AgLa3SiSe7 (P63) by DFT-HSE06 -> calculated least direct gap 2.54 eV, calculated band gap with spin-orbit coupling 2.23 eV, calculated least direct gap with spin-orbit coupling 2.46 eV